Computed values

With r²SCAN on r²SCAN+rVV10 geometries, we obtain for an isolated slab with 6 metal-atom layers built from bulk ferroelectric Pca21 HfO$_2$ in the (001) orientation (P along [001], double-sided H$_2$O adsorption (1 per face) with 1 H⁺ removed at P+ and re-adsorbed at P−, all per 26 Å² cell) (remark: not checked against measurements) a surface energy per unit area (mean of both faces, relative to the crystal and free H2O at 0 K) of 0.76 J/m2, a total energy referenced to the bulk monoclinic (P21/c) crystal and isolated H$_2$O molecules at T = 0 K of 268.9 meV per cation and a relative energy of the parent bulk polymorph, referenced to bulk monoclinic P21/c of 61.7 meV per cation.
Calculations on a free-standing Hf$_{0.5}$Zr$_{0.5}$O$_2$ slab (parent phase: monoclinic P21/c, orientation: (010), cation layers: 6) (Hf and Zr planes interleaved one by one, +1.5% applied biaxial strain, both faces bare) with r²SCAN on r²SCAN+rVV10 geometries (remark: not checked against measurements) yield a surface energy per unit area (mean of both faces, relative to the equally strained crystal) of 1.54 J/m2, an energy relative to the unstrained bulk monoclinic (P21/c) phase of 442.4 meV per cation, an energy of the equally strained parent crystal relative to the unstrained bulk monoclinic (P21/c) phase of 4.4 meV per cation and an unsigned vacuum potential jump ΔV$_{vac}$ between opposite faces of 0.01 eV.
Calculations on an isolated slab with 12 metal-atom layers built from bulk ferroelectric Pca21 ZrO$_2$ in the (100) orientation (c as the polar axis, unpassivated) with r²SCAN+rVV10 (remark: not checked against measurements) yield a surface energy per unit area (mean of both faces) of 1.77 J/m2, an energy with respect to the bulk monoclinic (P21/c) phase of 272.3 meV per cation, a relative energy of the parent bulk polymorph, referenced to bulk monoclinic P21/c of 34.8 meV per cation and an unsigned vacuum potential jump ΔV$_{vac}$ between opposite faces of 0.00 eV.